{"compound": "RbBa₂SbO", "space_group": "P4/mmm", "method": "LC-ωPBE", "calculated bandgap energy [eV]": 4.89}
{"compound": "SrPb5Se6", "space_group": "C2/m", "method": "LDA", "calculated minimum direct band gap [eV]": 0.793}